- tetragonal MgZnS2 (P41212, no. 92): DFT (PBE) enthalpy of formation -1.09 eV atom⁻¹
- Np4Se7S3 (Pm): r2SCAN meta-GGA (remark: the magnetic order is undecided) net magnetization 1.00 Bohr magnetons per atom
- rhombohedral Rb2Pt3Se4 (R-3m, no. 166): HSEsol atomic volume 28.9 Å^3/atom
- 1T'''-MoS2: r2SCAN+D4 enthalpy of formation -0.81 eV atom⁻¹ [measured: MoS2 (P63/mmc): formation enthalpy = -276.1 kJ/mol, or -0.9539 eV/atom (single crystal, 298 K)]
- Li4AlNbO6 (C2): r2SCAN meta-GGA (remark: the crystal is unstable) oxidation potential vs. Li metal 3.02 V, cathodic limit vs. Li 1.50 V, ESW width vs Li 1.52 V
- ScV2Os (Fm-3m): r2SCAN meta-GGA enthalpy of formation -0.14 eV atom⁻¹
- rhombohedral CaAc2HfO6 (R3, no. 146): HSE06 hybrid DFT enthalpy of formation -3.46 eV atom⁻¹
- trigonal Li2SiTeO6 (P-31c, no. 163): r2SCAN+rVV10 theoretical density 4.38 g cm⁻³, ΔE vs. competing phases 60 meV/atom, atomization energy per atom 4.83 eV atom⁻¹